trigonal Eu2O2Se in P-3m1
functional: PBEsol+U
magnetic moment: 2.4 μ_B/atom

trigonal Au2CrO2 in P-3m1, -0.5% biaxial strain in the (0001) plane
functional: WC
remark: doubtful: the k-mesh, or the interpolation on it, may be too coarse
magnetic moment: 0.5 μ_B/atom

tetragonal MnInSn in I4mm
functional: TASK
magnetic moment: 1.3 μ_B/atom

PtMn in P4/mmm, +2.25% biaxial strain in the (110) plane, other dimensions held
functional: PBEsol+SOC
magnetic moment: 0.0 μ_B/atom

cubic Ni2SiO4 in Fd-3m
functional: optB88-vdW
magnetic moment: 0.6 μ_B/atom

L21 VFe2Si, at 7.5 GPa
functional: OFR2
magnetic moment: 0.2 μ_B/atom

tetragonal MoFe8 in I4/mmm
functional: DFT (PBEsol)
remark: doubtful
magnetic moment: 1.8 μ_B/atom

orthorhombic Zr2VSi2Ge in Cmmm
functional: PBEsol+SOC
magnetic moment: 0.1 μ_B/atom